formula & symmetry & functional & remark & ratio of the largest to the smallest principal lattice thermal conductivity at 300 K calculated with the HSE06 hybrid functional & κ$_L$ along the lowest-κ$_L$ direction (HSE06, 300 K) [W m⁻¹ K⁻¹] & mean phonon thermal conductivity at 300 K from Boltzmann transport with the HSE06 hybrid functional [W m⁻¹ K⁻¹] \\
\hline
NaCa3RuO6 & R-3c & Boltzmann equation in the hybrid HSE06 & without scattering by spins & 1.25 & 4.00 & 4.33 \\
V$_4$O$_5$F$_7$ & P1 & Boltzmann equation in the hybrid HSE06 & without scattering by spins & 1.51 & 3.47 & 4.40 \\